First-principles data

* monoclinic SrMgCdP₂ (Cm, no. 8): GGA-PBEsol D_calc 4.16 g/cm³, E_compound − E_competing phases 5 meV/atom
* trigonal Ca₂ZnAl₂GeSi₂ (P3m1, no. 156): r²SCAN D_calc 3.19 g/cm³, E_compound − E_competing phases 22 meV/atom, cohesive energy of the solid 3.69 eV/atom, DOS(E_F) 0.13 per eV per atom
* Al4Si3O12 (I-42d): r²SCAN D_calc 3.59 g/cm³, E_compound − E_competing phases 20 meV/atom, cohesive energy of the solid 6.45 eV/atom
* tetragonal Na₂Y₂Cd₃ (I4/mmm, no. 139): r2SCAN+rVV10 D_calc 4.95 g/cm³, E_compound − E_competing phases 73 meV/atom, cohesive energy of the solid 2.34 eV/atom, DOS(E_F) 0.68 per eV per atom
* V5B12 (C2/m): r²SCAN D_calc 4.85 g/cm³, E_compound − E_competing phases 29 meV/atom, cohesive energy of the solid 6.40 eV/atom, DOS(E_F) 0.32 per eV per atom
* cubic MnCo₇ (Fm-3m, no. 225): r²SCAN D_calc 8.70 g/cm³, E_compound − E_competing phases 58 meV/atom, cohesive energy of the solid 4.54 eV/atom, DOS(E_F) 0.69 per eV per atom
* orthorhombic Ga₂GeO₅ (Pnma, no. 62): r²SCAN D_calc 5.10 g/cm³, cohesive energy of the solid 4.92 eV/atom [experiment: Ga2GeO5 (Pnnm): density 4.98 g/cm³]
* orthorhombic dihafnium nitride (Hf₂N) (Pnnm, no. 58): r²SCAN D_calc 13.41 g/cm³, E_compound − E_competing phases 5 meV/atom, cohesive energy of the solid 7.19 eV/atom, DOS(E_F) 0.38 per eV per atom